Computed values

Q: What does DFT (LDA) give for monoclinic Ti2Ni3 (space group C2/m, #12)?
A: The near-Fermi-level density of states (DOS, window half-width ≈ 0.2 eV) is 0.977 states/eV per atom.

Task: estimate the SOGGA result for rhombohedral Cs2K2ZnP2 (space group R-3m, #166).
Answer: conduction-band effective mass 0.29 mₑ

Q: What does DFT-HSE06 give for MgYCu2 (space group Fm-3m)?
A: The E_f is -0.20 eV per atom.

Q: What does PET-MAD-S 1.6 (machine-learned potential) give for rhombohedral SnPb4Se2Te3 (space group R3m, #160)?
A: The atomic volume is 32.4 Å^3/atom.

Task: estimate the DFT-r2SCAN result for orthorhombic CdBe3S3Se (space group Pmm2, #25) (+1.5% uniaxial strain along [100]).
Answer: lowest zone-center optical phonon frequency (negative if imaginary) 68.91 cm^-1

Task: estimate the DFT-r2SCAN result for trigonal BaSr2Te3 (space group P-3m1, #164).
Answer: E_f -2.06 eV per atom

Q: What does sX-LDA give for GaBNAs (space group Amm2) (on the lattice of AlBNAs)?
A: The computed bandgap is 1.94 eV.

Task: estimate the DFT-PBEsol result for YLuV2Se8 (space group I-4) (-0.75% biaxial strain in the (001) plane).
Answer: atomic volume 23.7 Å^3/atom

Task: estimate the rev-vdW-DF2 result for monoclinic SnGeSi (space group C2/m, #12) (-2.4% biaxial strain in the (100) plane, other dimensions held).
Answer: near-Fermi-level density of states (DOS, window half-width ≈ 0.2 eV) 0.038 states/eV per atom

Q: What does DFT-r2SCAN give for monoclinic In2S3 (space group C2/m, #12) (+1% biaxial strain in the (001) plane)?
A: The strain energy is 1.620 meV atom⁻¹ and the mean in-plane stress (negative in compression) is 1.088 GPa.

Q: What does PET-OMAD-S (machine-learned potential) give for CaO2 (space group C2/c)?
A: The isotropic shear modulus μ (Hill approximation) is 44.40 GPa, the Hill-averaged Young's modulus is 115.2 GPa, the highest phonon frequency at q = 0 for the cell used in the calculation is 878.0 cm^-1, the Hill-averaged Poisson ratio is 0.297, the longitudinal acoustic velocity (polycrystalline average) is 6.925 km s⁻¹ and the shear sound speed (polycrystalline) is 3.720 km s⁻¹.

Task: estimate the PET-MAD-S 1.6 (machine-learned potential) result for CaYPt2 (space group P4/mmm).
Answer: K_0 73 GPa